Computed values

When a metal with a share of the trapped electrons at interstitial H (charge -1; with two electrons trapped on metals) in a-In–Ga–Zn–O with cation ratio In:Ga:Zn = 1:2:1 is calculated with HSE06 on r²SCAN geometries (remark: such values missed their lab check; a learned potential made the glass; some sites may ionize in a larger cell; most sites include a lasting rearrangement of the glass; most sites are probably less stable than at charge +1), the size of the quadrupole coupling C_Q of ⁷¹Ga (mean over 17 sites where that is Ga) is 21.6 MHz, the size of the quadrupole coupling C_Q of ⁷¹Ga (lowest of 17 sites where that is Ga) is 8.4 MHz, the size of the quadrupole coupling C_Q of ⁷¹Ga (highest of 17 sites where that is Ga) is 29.1 MHz and the scatter (1σ) of the size of the quadrupole coupling C_Q of ⁷¹Ga (over 17 sites where that is Ga) is 6.6 MHz.
When an ordered monolayer of the sulfonic acid C18H38O3S (R-SO3H → RSO3* + ½ H2, R = octadecyl) on bare TiN(100) (4.48 molecules per nm², 2 per cell) is calculated with r²SCAN+rVV10 on rev-vdW-DF2 geometries (remark: not checked against measurements), the reaction energy per molecule (from the uncoated surface and the gas, negative if favourable) is -4.47 eV and the work function of the uncoated surface is 2.78 eV.
We ran HSE on the (H_i–La_Hf) defect complex in monoclinic hafnium(IV) oxide (P2_1/c) (most stable geometry for each charge state) (remark: not checked against measurements) and found that its transition level above valence band (+1/0) is 0.51 eV, its pressure coefficient of the transition level's height above the valence band (+1/0) is 1 meV/GPa and its pressure coefficient of the transition level's depth below the conduction band (+1/0) is -1 meV/GPa.
When an In atom (bonded to 5 O and 1 H; to 6 O without the defect; 1.99 Å from the defect) at an O vacancy holding two H (charge 0; as two H on metals; the missing O was bonded to 4 In; nearest metals In at 1.9 Å, In at 2.1 Å, In at 2.4 Å, In at 2.6 Å and In at 3.4 Å) in amorphous In-Zn mixed oxide with a molar In-to-Zn ratio of 2:1 is calculated with r²SCAN (remark: not checked against measurements; a learned potential made the glass; with the core hole its sign may differ), the initial-state In 1s binding-energy shift (relative to its element's mean in the defect-free film) is -0.36 eV and the initial-state In 1s binding-energy shift (relative to the same atom without the defect) is 0.40 eV.
When a Si atom (in C5H14OSbSeSi; bonded to 3 C and Se) of the adsorbed product of the step O-Sb(OEt)2* + Se(SiMe3)2 → O-Sb(OEt)(Se(SiMe3))* + SiMe3(OEt) (earlier: Sb(OEt)3 binds at O-H and loses OEt as EtOH) on low-cristobalite SiO2 (101) facet terminated by single silanols at 4.9/nm² (surface coverage 0.61 nm⁻²) is calculated with r²SCAN+rVV10 (remark: the product may have lower forms), the shortest bond length Si-C is 1.86 Å, the longest bond length Si-C is 1.87 Å, the bond length Si-Se is 2.31 Å and the height above the adsorbate-free surface's top heavy atom is 2.7 Å.
We ran HSE on the N_C defect near the polar-face SiO2/4H-SiC interface (within the 4H-SiC layer, 3.9 Å from its Si-polar (0001) face adjoining SiO2 at interface 1, site bonded to 4 Si) (remark: one site in one model; a charge may be bound only by the small cell; this method missed its lab check) and found that its isotropic Si-29 hyperfine coupling of the atom with the most spin (charge state 0) is -87.5 MHz.
We ran r²SCAN on Mg_Hf defect near the interface between amorphous HfO2 and the amorphous InGaZn4O7 beneath it (a-HfO2 side, 0.7 Å from interface 1, site with 5 O nearest neighbors) (remark: one site in one model; a metastable level in HSE06; not converged with the cell's size; the same calculation in HSE06 missed its lab check) and found that its transition level above valence band of amorphous InGaZn4O7 (-1/-2) is 0.74 eV.
When the (O_C–Ge_C) defect complex in C (carbon) (Fd-3m) (charge -1, spin 1/2, about C1 symmetry, nucleus: C with 4 C at 1.48 to 1.56 Å, 1.48 Å from the atom with the most spin) is calculated with DD-PBE0 on HSE06 geometries, the isotropic ¹³C hyperfine coupling a is -23.7 MHz, the axial ¹³C hyperfine coupling b (A∥ = a + 2b) is 1.60 MHz and the net spin on the atom (in its Voronoi cell) is 0.004 electrons.
When a C atom (in C4F6; bonded to 2 F and 2 C; one of 2 alike) of reacted hexafluorobutadiene (rearranged) on clean anatase TiO2(101) (surface coverage 0.86 nm⁻²) is calculated with r²SCAN ΔSCF on r²SCAN+rVV10 geometries (remark: its lab check passed, but had no case like this; other products may be lower), the core-level C 1s binding energy (from the vacuum level of the adsorbate-free surface, calibrated to one measured line) is 296.38 eV.
We ran optB88-vdW//rev-vdW-DF2 on the reaction Zr(cyclo[CCHCHCHCH])(Cp)* → Zr(Cp)* + cyclo[CCHCHCHCH]* on Al-terminated D023-ZrAl3(110) (remark: this method puts whole depositions too far uphill; an adsorbate's ring lies on the surface, and has nearly left its metal) and found that its reaction energy (each species adsorbed separately) is 0.14 eV.
We ran HSE06-D3//r²SCAN+rVV10 on Pt(MeCp)Me3 adsorbed on a free monolayer of WS2 (molecular adsorption, coverage 0.72 nm⁻²) (remark: not checked against measurements) and found that its adsorption energy (negative if bound) is -0.89 eV.
We ran RPBE on the RuO2(110)-supported Pt_6 cluster (bare support) (unreacted with the surface) (remark: the same calculation in r2SCAN+rVV10 missed its lab check; the slab's magnetism may be an artefact) and found that its energy of the heaped or upright form less the flat-lying form is -0.39 eV.